First-principles data

- monoclinic InGaO3 (C2/m), (100) surface, 6.4 Å film: DFT (LDA) electron affinity 5.2 eV
- ordered Mg0.5Zn0.5F2 (P-42_1m, no. 113), (100) surface plane, 7.1 Å film: DFT-PBEsol electron affinity 3.8 eV
- Na2H6SnO6 (R-3, no. 148), ultrathin sheet, 1 layer: r²SCAN+D3(BJ) electron affinity 1.7 eV
- ordered Ge0.5Si0.5O2 (C222_1, no. 20), (110) surface plane, 15.2 Å film: DFT (r2SCAN) electron affinity 3.9 eV
- ordered W0.5Mo0.5S1.25Te0.75 (Cm, no. 8), ultrathin sheet, 1 layer: DFT-PBE (remark: doubtful) electron affinity 3.1 eV
- ZnBeO2 (I-42d, no. 122), (110) surface plane, 9.1 Å film: DFT (LDA) electron affinity 4.0 eV
- diamond-cubic Ge (Fd-3m), (111) surface, 6.7 Å film, hydrogen-capped: hybrid DFT (HSE06) electron affinity 3.8 eV
- BaCO3 (Pnma), (001) surface, 8.9 Å film: PBE+D3(BJ) electron affinity 0.6 eV